DFT results

According to r²SCAN with HSE06 band edges, O on the S site in GeS2 (space group I-42d) (optimal growth conditions for forming the defect) (remark: further charges may be stable) has a formation energy with Fermi level in mid gap of 0.45 eV.
At the HSE06 level, the (010) surface of Al2Te2Se (space group Imm2) (ending in AlTe over Se, from the bulk band edges) shows an ionization energy of 6.37 eV.
According to r2SCAN, the (311) surface plane of Ag8Ca19N7 (space group Fm-3m) (outermost layer Ca2Ag (out of Ca7Ag), subsurface N, Ag, 5 Ca (out of Ca7Ag) and 2 N and, on the other side, outermost layer Ca2Ag (out of Ca7Ag), subsurface N, N, Ag, 5 Ca (out of Ca7Ag) and 2 N) has a mean surface energy of 0.72 J/m² and a mean tensile surface stress averaged over directions of 0.2 N/m.
According to r²SCAN+rVV10, Ag2AlGaTe4 (space group I-4) has an energy of formation of -0.35 eV/atom.
According to r2SCAN, interstitial Fe (Fe_i) diffusion in O2Zr (space group P21/c) (monoclinic, +3 charge state, unpaired electrons: 3) (remark: If the spin changes on the way, to 5 unpaired electrons, the barrier in r2SCAN could be as low as 2.87 eV; If the spin changes on the way, to 5 unpaired electrons, the barrier in HSE06 could be as low as 2.59 eV) has a migration barrier (along [1 0 1]) of 3.16 eV and a upper bound on the migration barrier (in all three dimensions) of 3.50 eV.
According to HSE06, the (001) surface plane of BaFe2O14P4 (space group P-1) (outermost layer a half-occupied layer of Ba, subsurface O, from the bulk band edges) has an ionization energy of 8.84 eV.
At the r2SCAN level, the (110) surface plane of Ca2CrMgN4 (space group Pmn21) (outermost layer Mg, subsurface CaN, from the bulk band edges) shows an electron affinity of 0.87 eV.
According to DD-RSH-CAM, a S-on-Zn antisite defect in P2S6Zn (space group C2/c) has a transition level above valence band (+4/0) of 0.27 eV, a transition level below conduction band (+4/0) of 3.32 eV, a transition level above valence band (0/-1) of 2.27 eV, a transition level below conduction band (0/-1) of 1.32 eV, a transition level above valence band (-1/-2) of 2.66 eV and a transition level below conduction band (-1/-2) of 0.94 eV.
At the r²SCAN+rVV10 level, the (201) surface plane of AlAs3Ba3 (space group Cmce) (outermost layer Ba, subsurface As, Ba, As, Al, Ba, As and Ba, from the bulk band edges) shows an electron affinity of 2.07 eV.
At the r²SCAN+rVV10 with HSE06 band edges level, Sb on the Te site in K2Te3 (space group Pnma) (Wyckoff position 4c at (0.38, 0.25, 0.19), growth conditions giving the defect its lowest formation energy) (remark: further charges may be stable) shows a formation energy with Fermi level at valence band top (charge 0) of 0.65 eV and a formation energy with Fermi level at valence band top (charge -1) of 1.58 eV.
At the r2SCAN level, the (100) surface plane of AuIn4PdSr2 (space group Amm2) (outermost layer In, subsurface In and SrPd and, on the other side, outermost layer SrAu, subsurface In) shows a mean surface energy of 0.90 J/m² and a mean tensile surface stress averaged over directions of 0.3 N/m.
According to HSE06, the (001) surface plane of Bi3O7V (space group P-1) (outermost layer Bi, subsurface O, from the bulk band edges) has an ionization energy of 6.62 eV.